Calculated properties

Compound, Symmetry, Theory, Remark, Conduction-band effective mass [mₑ]
Mg2InPN4, Pmn21, r2SCAN+D4, -, 0.30
KSnBr3, R3c, r²SCAN, -, 0.60
Ag3VTe4, P-43m, AM05, doubtful, 2.70
Sc2O2S (scandium oxysulfide), "P-3m1, #164", r²SCAN, -, 0.80
Ga6AlSb7, "R3m, #160", r²SCAN, -, 0.03
YSc2InN4, "Pmmm, #47", GGA-PBEsol, -, 0.27
CaSb2TiO6, "R3, #146", r²SCAN, doubtful, 3.35
ZrSe2Cl2, "P-1, #2", rVV10, doubtful, 1.54